DFT results

compound  case  functional  remark  result
gaseous Zn(Me-amd)2  name: bis(N,N'-dimethylacetamidinato)zinc  ωB97M-V//ωB97X-D3(BJ)  not checked against measurements; the ion is at best metastable  electron affinity (adiabatic, anion rearranged) -0.43 eV; E(neutral) − E(anion) at the rearranged anion geometry 1.30 eV
the gas-phase protolysis NbCl5 + CH3CH(CH3)OH → Nb(CH3CH(CH3)O)Cl4 + HCl  -  ωB97M-V//ωB97X-D3(BJ)  -  Eckart tunneling correction factor for the highest transition state at 100 °C 1; Eckart tunneling correction factor for the highest transition state at 200 °C 1; Eckart tunneling correction factor for the highest transition state at 300 °C 1; Eckart tunneling correction factor for the highest transition state at 400 °C 1